Q: What does DD-PBE0 on HSE06 geometries give for a W interstitial (W_i) in monoclinic HfO2 (charge +1, spin 1/2, about C1 symmetry, nucleus: Hf with 7 O at 2.07 to 2.31 Å and 1 W at 2.59 Å, 2.59 Å from the atom with the most spin) (remark: hardly checked against measurements for such a metal; the isotropic part lacks core polarization)?
A: The Hf-177 isotropic HFCC is 3.81 MHz and the ¹⁷⁷Hf anisotropic hyperfine parameter b (A∥ = a + 2b) is 1.24 MHz.

Task: estimate the PBEsol on HSE06 geometries result for a N-for-O substitution adjacent to an O vacancy (NO–VO) in zircon-type HfSiO4 (charge +2, spin 1/2, about Cs symmetry, nucleus: Hf with 6 O at 2.00 to 2.21 Å and 1 N at 2.26 Å, 2.26 Å from the atom with the most spin) (remark: the isotropic part lacks core polarization).
Answer: Hf-177 isotropic HFCC -16.8 MHz and ¹⁷⁷Hf anisotropic hyperfine parameter b (A∥ = a + 2b) -0.77 MHz

Task: estimate the r2SCAN on HSE06 geometries result for a C-for-O substitution adjacent to an O vacancy (CO–VO) in HfZrO4 [Pc, no. 7] (polar orthorhombic phase, Hf and Zr in alternate (001) planes, charge +1, spin 1/2, on the O site with 2 Hf and 2 Zr at a mean 2.19 Å and the O site with 2 Hf and 2 Zr at a mean 2.19 Å, about C1 symmetry, nucleus: Hf with 5 O at 2.04 to 2.20 Å and 1 C at 2.19 Å, 2.19 Å from the atom with the most spin) (remark: this charge is never the stable one; the isotropic part lacks core polarization).
Answer: Hf-177 isotropic HFCC -28.4 MHz and ¹⁷⁷Hf anisotropic hyperfine parameter b (A∥ = a + 2b) 0.97 MHz